Calculated properties

We ran PBE on the (010) surface of HfZrO4 (P21/m) (7.1 Å film) and found that its CBM depth below vacuum is 2.40 eV. We ran LDA on a neutral missing iodine atom (site 4 of 6) in ordered PbCl$_{0.5}$I$_{1.5}$ (P3m1) (36 atoms/cell) (remark: doubtful: the moment doesn't fit the electron count, so bands are partly filled on this k-mesh) and found that its total magnetic moment per cell is 0.556 μ_B and its largest local spin magnetic moment μ$_{spin}$ is 0.081 μ_B. When a neutral missing indium atom (6-fold site) in CuIn$_{5}$O$_{8}$ (F-43m) (28 atoms/cell) is calculated with PBE (remark: doubtful), the density of states within about 0.4 eV of the Fermi energy is 0.413 states/eV per atom. We ran PBE on CaZn$_{2}$Pd$_{3}$ (P6/mmm) and found that its density of states within about 0.4 eV of the Fermi energy is 0.345 states/eV per atom. When a (11-20) slab of Al$_{2}$CS (R-3m) (thickness t = 9.6 Å) is calculated with PBE+D4, the valence band maximum below the vacuum level is 4.79 eV. We ran PBE on a (001) slab of WMo$_{6}$ (C2/m) (thickness t = 5.2 Å) and found that its average distance from each atom to its closest neighbor is 2.551 Å, its film thickness (nucleus to nucleus) is 4.148 Å and its smallest interatomic separation is 2.515 Å. We ran PBEsol on a film with its surfaces parallel to the (100) planes of MgF$_{2}$ (approx. thickness 9 Å, Cl instead of the outermost F) and found that its valence band maximum below the vacuum level is 7.33 eV. We ran r²SCAN+SOC on an antimony substitutional on tin in SnSi$_{3}$C$_{2}$Ge$_{2}$ (P3m1) (substituted fraction x = 1/4) and found that its density of states within about 0.4 eV of the Fermi energy is 0.141 states/eV per atom. When TiSnGeSiO$_{8}$ (P1) is calculated with MACE-MPA-0 (machine-learned potential), the bulk modulus is 17 GPa. When a free-standing 2D crystal of molybdite (MoO$_{3}$) (1-layer-thick film) is calculated with vdW-DF-cx, the electron effective mass m* is 0.59 m_0. We ran r2SCAN on a scandium substitutional on titanium in TiW (Cmmm) (substituted fraction x = 1/16) and found that its density of states within about 0.4 eV of the Fermi energy is 1.168 states/eV per atom. We ran MACE-MPA-0 (machine-learned potential) on CoNi$_{2}$Si$_{3}$Ge$_{3}$ (Imm2) and found that its ΔE$_{f}$ is -0.25 eV atom⁻¹. When the (110) surface of NiSi2 (Fm-3m) (9.6 Å film) is calculated with PBE, the work function Φ is 4.75 eV. As measured, NiSi2 (Fm-3m) has a work function of 5.03 eV. When ScIn3O6 (R3) is calculated with PBE (remark: doubtful), the directional harmonic mean hole mass ⟨1/m$_{h}$*⟩⁻¹ is 1.995 m_0. We ran r2SCAN on a lead substitutional on scandium (site 2 of 4) in Y$_{3}$Sc$_{4}$N$_{7}$ (R3m) (substituted fraction x = 1/12) and found that its a-axis lattice constant is 3.323 Å, its c lattice constant is 56.86 Å, its doped-site bond distance d$_{avg}$, averaged over the 6 nearest neighbours is 2.427 Å and its relative change in volume per atom is 1.398 %. We ran HSE06 on cotunnite-type CaH$_{2}$ (Pnma) and found that its theoretical minimum direct energy gap is 4.946 eV.